Simulation summary

1. MgO (Fm-3m), Cu on Mg's site, in its lowest form at each charge: DD-r2SCAN (remark: the supercell may bias an open shell's anisotropy; not checked against measurements) minimum dE_f/dε over defect orientations for biaxial tensile strain in the (001) plane, charge state 0 -54 meV/%, maximum dE_f/dε over defect orientations for biaxial tensile strain in the (001) plane, charge state 0 18 meV/%, rate of change of the formation energy with uniaxial-stress tensile strain along [110], q = 0, lowest value over orientations -25 meV/%, strain derivative of the defect formation energy for uniaxial stress along [110] (tensile strain positive), charge state 0, maximum over defect orientations 9 meV/%
2. alpha-quartz SiO2 (P3221), N on O's site next to P on Si's site, in its lowest form at each charge: DD-r2SCAN (remark: the supercell may bias an open shell's anisotropy; not checked against measurements) ∂E^f/∂ε_biax, (001) plane, tensile ε > 0, q = +1, EF = VBM 42 meV/%, strain derivative of the defect formation energy for uniaxial stress along [100] (tensile strain positive), charge state +1, EF at the VBM, minimum over defect orientations 4 meV/%, upper limit over orientations of the formation energy vs. tensile strain slope, uniaxial stress along [100], charge +1, Fermi energy at the valence band edge 36 meV/%
3. bixbyite In₂O₃, Bi_{In}, in its lowest form at each charge: DFT-HSE06 (remark: the supercell may bias an open shell's anisotropy; not checked against measurements) min. slope of formation energy vs. (001) biaxial tensile strain across orientational variants of the defect, q = +1, EF = VBM -70 meV/%, maximum dE_f/dε over defect orientations for biaxial tensile strain in the (001) plane, q = +1, EF at the VBM -67 meV/%, strain derivative of the defect formation energy for uniaxial stress along [110] (tensile strain positive), charge state +1, EF at the VBM, minimum over defect orientations -27 meV/%, upper limit over orientations of the formation energy vs. tensile strain slope, uniaxial stress along [110], charge +1, Fermi energy at the valence band edge -18 meV/%
4. sinoite (Si₂N₂O), Fe_{Si}, in its lowest form at each charge: DD-r2SCAN (remark: the supercell may bias an open shell's anisotropy; not checked against measurements) ∂E^f/∂ε_biax, (001) plane, tensile ε > 0, q = -2, EF = VBM -266 meV/%, strain derivative of the defect formation energy under uniaxial tension along [100], charge state -2, Fermi level at the VBM -156 meV/%
5. HfSiO₄ (I4₁/amd, No. 141), La_{Hf}, in its lowest form at each charge: DD-r2SCAN (remark: the supercell may bias an open shell's anisotropy; not checked against measurements) slope of the defect formation energy versus biaxial strain in the (001) plane (tensile positive) for charge state 0 -344 meV/%, rate of change of the formation energy with uniaxial-stress tensile strain along [100], q = 0, lowest value over orientations -171 meV/%, strain derivative of the defect formation energy for uniaxial stress along [100] (tensile strain positive), charge state 0, maximum over defect orientations -154 meV/%
6. cassiterite (SnO₂), N_{O}-N_{O}, in its lowest form at each charge: DFT-r2SCAN (remark: the supercell may bias an open shell's anisotropy; not checked against measurements) ∂E^f/∂ε_biax, (001) plane, tensile ε > 0, q = -1, EF = VBM -79 meV/%, strain derivative of the defect formation energy for uniaxial stress along [100] (tensile strain positive), charge state -1, EF at the VBM, minimum over defect orientations -39 meV/%, upper limit over orientations of the formation energy vs. tensile strain slope, uniaxial stress along [100], charge -1, Fermi energy at the valence band edge 8 meV/%
7. α-Al₂O₃ (R-3c, No. 167), Cl_{O}-Va_{O}, in its lowest form at each charge: DFT-r2SCAN (remark: the pair may not be bound; the supercell may bias an open shell's anisotropy; not checked against measurements) ∂E^f/∂ε_biax, (001) plane, tensile ε > 0, q = +2, EF = VBM -195 meV/%, strain derivative of the defect formation energy for uniaxial stress along [100] (tensile strain positive), charge state +2, EF at the VBM, minimum over defect orientations -122 meV/%, upper limit over orientations of the formation energy vs. tensile strain slope, uniaxial stress along [100], charge +2, Fermi energy at the valence band edge -31 meV/%
8. ZrHfO₄ (Pc, No. 7), W_{Hf}, an ordered alloy, in its lowest form at each charge: DFT-HSE06 (remark: the supercell may bias an open shell's anisotropy; not checked against measurements) ∂E^f/∂ε_biax, (001) plane, tensile ε > 0, q = +1, EF = VBM 82 meV/%, strain derivative of the defect formation energy under uniaxial tension along [100], charge state +1, Fermi level at the VBM 2 meV/%
9. ferroelectric orthorhombic HfO₂, Al_{Hf}-Va_{O}, in its lowest form at each charge: DD-r2SCAN (remark: the supercell may bias an open shell's anisotropy; not checked against measurements) slope of the defect formation energy versus biaxial strain in the (001) plane (tensile positive) for charge state 0 87 meV/%, strain derivative of the defect formation energy under uniaxial tension along [100], charge state 0 8 meV/%
10. cubic Y₂O₃ (Ia-3, No. 206), Cl_{O}, in its lowest form at each charge: DD-r2SCAN (remark: the supercell may bias an open shell's anisotropy; not checked against measurements) minimum dE_f/dε over defect orientations for biaxial tensile strain in the (001) plane, charge state 0 -168 meV/%, maximum dE_f/dε over defect orientations for biaxial tensile strain in the (001) plane, charge state 0 -95 meV/%, rate of change of the formation energy with uniaxial-stress tensile strain along [110], q = 0, lowest value over orientations -124 meV/%, strain derivative of the defect formation energy for uniaxial stress along [110] (tensile strain positive), charge state 0, maximum over defect orientations -11 meV/%
11. beta-Ga₂O₃, Mo_{Ga}, in its lowest form at each charge: DD-r2SCAN (remark: the supercell may bias an open shell's anisotropy; not checked against measurements) ∂E^f/∂ε_biax, (001) plane, tensile ε > 0, q = +1, EF = VBM -79 meV/%, strain derivative of the defect formation energy under uniaxial tension along [100], charge state +1, Fermi level at the VBM -5 meV/%
12. monoclinic ZrO₂ (P2₁/c, No. 14), Te_{O}, in its lowest form at each charge: DFT-r2SCAN (remark: the supercell may bias an open shell's anisotropy; not checked against measurements) ∂E^f/∂ε_biax, (001) plane, tensile ε > 0, q = -1, EF = VBM -469 meV/%, strain derivative of the defect formation energy under uniaxial tension along [100], charge state -1, Fermi level at the VBM -105 meV/%
13. InGaZnO4 (P2/m), W on In's site next to a vacancy of Zn, with its cations ordered, in its lowest form at each charge: DD-r2SCAN (remark: the supercell may bias an open shell's anisotropy; not checked against measurements) slope of the defect formation energy versus biaxial strain in the (001) plane (tensile positive) for charge state 0 -5 meV/%, strain derivative of the defect formation energy under uniaxial tension along [100], charge state 0 -40 meV/%
14. hexagonal La₂O₃, Va_{La}-Va_{O}, in its lowest form at each charge: DFT-HSE06 (remark: the supercell may bias an open shell's anisotropy; not checked against measurements) ∂E^f/∂ε_biax, (001) plane, tensile ε > 0, q = -2, EF = VBM -101 meV/%, strain derivative of the defect formation energy for uniaxial stress along [100] (tensile strain positive), charge state -2, EF at the VBM, minimum over defect orientations -24 meV/%, upper limit over orientations of the formation energy vs. tensile strain slope, uniaxial stress along [100], charge -2, Fermi energy at the valence band edge -4 meV/%
15. beta-Si₃N₄, Bi_{Si}, in its lowest form at each charge: DD-r2SCAN (remark: the supercell may bias an open shell's anisotropy; not checked against measurements) ∂E^f/∂ε_biax, (001) plane, tensile ε > 0, q = -2, EF = VBM -435 meV/%, strain derivative of the defect formation energy for uniaxial stress along [100] (tensile strain positive), charge state -2, EF at the VBM, minimum over defect orientations -286 meV/%, upper limit over orientations of the formation energy vs. tensile strain slope, uniaxial stress along [100], charge -2, Fermi energy at the valence band edge -2 meV/%
16. rhombohedral AlLaO₃, Mg_{Al}, in its lowest form at each charge: HSEsol (remark: rough, as the host's stress is far from linear; the supercell may bias an open shell's anisotropy; not checked against measurements) ∂E^f/∂ε_biax, (001) plane, tensile ε > 0, q = +1, EF = VBM -255 meV/%, strain derivative of the defect formation energy for uniaxial stress along [100] (tensile strain positive), charge state +1, EF at the VBM, minimum over defect orientations -58 meV/%, upper limit over orientations of the formation energy vs. tensile strain slope, uniaxial stress along [100], charge +1, Fermi energy at the valence band edge -32 meV/%